1. AsCsO₂ in P3₁21, trigonal: r2SCAN meta-GGA heat of formation -1.6 eV atom⁻¹
2. Ba₃CaHf₂O₈ in P3̄m1, trigonal: DFT (PBEsol) heat of formation -3.0 eV atom⁻¹
3. Pb2SeTe in Pmn21: HSE06 hybrid DFT (remark: doubtful: it includes the strain energy of another functional's geometry) heat of formation -0.5 eV atom⁻¹
4. Cd2Sn2AsSb3 in C2: r2SCAN meta-GGA heat of formation -0.1 eV atom⁻¹
5. La₃RuSi in Pm3̄m, cubic: r2SCAN meta-GGA heat of formation -0.3 eV atom⁻¹
6. In₅P₂Sb₃ in Immm, orthorhombic: optB88-vdW (remark: doubtful: it includes the strain energy of another functional's geometry) heat of formation 0.0 eV atom⁻¹
7. Cd₃Nb in Pm3̄m, cubic: HSE06 hybrid DFT (remark: doubtful: it includes the strain energy of another functional's geometry) heat of formation 0.1 eV atom⁻¹
8. BiSbSc₂ in P3m1, trigonal, P3m1 ordering, 12% unlike pairs: MACE-MPA-0 (machine-learned potential) heat of formation -0.8 eV atom⁻¹
9. CdSe in P6₃/mmc, hexagonal, initially NiAs-type: rev-vdW-DF2 heat of formation -0.5 eV atom⁻¹; vs measured: CdSe (α, P63mc): formation enthalpy = -136.4 kJ/mol (298.15 K, emf)
10. stannite-type Cu₂GeSe₄Zn: MS2 (remark: doubtful: it includes the strain energy of another functional's geometry) heat of formation -0.3 eV atom⁻¹
11. Ac₂HfN₂O₂ in I4/mmm, tetragonal: r2SCAN meta-GGA heat of formation -2.7 eV atom⁻¹
12. Cd₃MgSe₄ in C2/m, monoclinic: WC (remark: doubtful: it includes the strain energy of another functional's geometry) heat of formation -0.7 eV atom⁻¹
13. La2TaNbO8 in P-1: DFT (PBEsol) heat of formation -3.3 eV atom⁻¹
14. Al₆CaNi₂Pd₂ in Amm2, orthorhombic: r2SCAN meta-GGA heat of formation -0.7 eV atom⁻¹
15. Al₅AsP₂Sb₂ in I4̄m2, tetragonal: r2SCAN meta-GGA heat of formation -0.5 eV atom⁻¹
16. LiNi₂Pd₂Pt₄ in Imm2, orthorhombic: HSE06 hybrid DFT heat of formation -0.3 eV atom⁻¹
17. BeMnO2 in I-42d: RPA@r2SCAN (remark: not the ground state; doubtful: it includes the strain energy of another functional's geometry) heat of formation -2.4 eV atom⁻¹
18. BaIrSn in P4/nmm, tetragonal: BLYP (remark: doubtful: it includes the strain energy of another functional's geometry) heat of formation -0.4 eV atom⁻¹
19. F₆Ga₂MoNa in Fm3̄m, cubic: HSE06 hybrid DFT heat of formation -2.2 eV atom⁻¹
20. MnNiSn₄ in P4/mmm, tetragonal: WC (remark: not the ground state; doubtful: it includes the strain energy of another functional's geometry) heat of formation 0.0 eV atom⁻¹
21. P₂Pd in Pa3̄, cubic: r2SCAN meta-GGA heat of formation -0.4 eV atom⁻¹
22. Ag₂BaMnTe₄ in I222, orthorhombic: HSE06 hybrid DFT (remark: doubtful: it includes the strain energy of another functional's geometry) heat of formation -0.6 eV atom⁻¹
23. AgLiMoO₄ in I4̄, tetragonal: mBEEF heat of formation -1.9 eV atom⁻¹
24. Pd₆SbY in P4/mmm, tetragonal: DFT (PBEsol) heat of formation -0.6 eV atom⁻¹